DFT results

otherwise H-passivated 4H-SiC(11-20), reaction SiHCl(g) → SiHCl* (addition to dangling bonds; the Si atom bridges the two sites) at two bonded surface atoms (bare Si and bare C), 1.07 nm² surface cell by r2SCAN+rVV10 (remark: this method missed its lab check on barriers; no saddle was found) → activation energy from the start of the reaction path 0.00 eV
Cl-for-O substitution in amorphous In-Zn oxide with 1 In to every 1 Zn, Fermi energy set to the CBM, with respect to ½Cl₂ and ½O₂ by HISS (remark: a learned potential made the glass; not checked against measurements; some sites trap no further electrons) → standard deviation of the site-dependent formation energy for the charge state q = +1 0.46 eV
diamond cubic Si (Fd-3m), Ga on Si's site next to interstitial C, charge 0, spin 1/2, about C2v symmetry, nucleus: Ga with 1 C at 1.92 Å and 2 Si at 2.32 Å, part of the defect, 1.92 Å from the atom with the most spin by r2SCAN on HSE06 geometries (remark: the isotropic part lacks core polarization; in a test radical the isotropic part was over 25% off the all-electron value) → A_iso(⁶⁹Ga) -79.8 MHz, ⁶⁹Ga anisotropic hyperfine parameter b (A∥ = a + 2b) 0.11 MHz
zinc-blende Ge₀.₅Si₀.₅, B_{Si} by HSE06 (remark: not checked against measurements) → highest stable charge q 0.00 e, minimum stable charge state -1 e
gas-phase reaction Hf(N(CH3)2)4 + cyclo[NHSiH2NHSiH2] → Hf(cyclo[NSiH2NHSiH2])(N(CH3)2)3 + HN(CH3)2, second reactant: a molecular model of a silazane ring of two Si; surface modeled: silicon nitride by r2SCAN-D4//ωB97X-D3(BJ) (remark: not checked against measurements; a structure keeps a stray imaginary mode) → H(TS) − H(separated reactants) at 298 K on the singlet (S = 0) surface -14.8 kJ/mol
am-InGaZnO₄, O atom (neighbours Ga at 1.91 Å (which has 4 O), In at 2.08 Å (4 O), In at 2.16 Å (5 O), Zn at 2.25 Å (6 O); 2.68 Å from the defect) at an O vacancy (charge +1; the missing O was bonded to 2 In and 2 Ga; nearest metals In at 2.0 Å, Ga at 2.1 Å, Ga at 2.3 Å, In at 2.6 Å and Zn at 2.9 Å) by HSE06 on r2SCAN geometries (remark: a learned potential made the glass; it may ionize in a larger cell; this form is never the stable one in HSE06) → integrated s spin density within the atom's PAW sphere 0.007 electrons, p-orbital spin population in the atom's PAW sphere 0.035 electrons
Ti-site-substituted SrTiO₃ in the perovskite structure (1 Ce per 8 f.u.), stress-free, space group R3, pseudocubic axes a ≤ b ≤ c, single domain at 0 K and fixed strain by PBEsol (remark: the same calculation in r2SCAN+rVV10 missed its lab check; the cell is polar, so this may be a frozen ferroelectric's response; omits the quantum motion that keeps real SrTiO3 non-polar) → lowest principal static k-value 40.7, intermediate principal value of the static permittivity tensor 53.2, highest principal value of the static permittivity tensor 53.2
In-Ga-Zn oxide (amorphous, 2:1:2 metal atomic ratio), In atom (neighbours O at 2.10, 2.10, 2.19, 2.20, 2.23 and 2.31 Å; nearest metal Ga at 3.04 Å; 4.02 Å from the defect) at an O vacancy (charge +1; the missing O was bonded to 2 Ga and 1 Zn; nearest metals Ga at 1.6 Å, Ga at 1.9 Å, Zn at 2.1 Å, Zn at 3.0 Å and In at 3.2 Å) by LAK on r2SCAN geometries (remark: not checked against measurements; a learned potential made the glass; the isotropic part lacks core polarization; this form is never the stable one in HSE06) → isotropic hyperfine parameter a for In-115 19.4 MHz, A_min(¹¹⁵In) (hyperfine principal value of smallest magnitude) 18.4 MHz, ¹¹⁵In HFCC (intermediate-magnitude principal component) 19.2 MHz, strongest principal hyperfine coupling to the indium-115 nucleus 20.6 MHz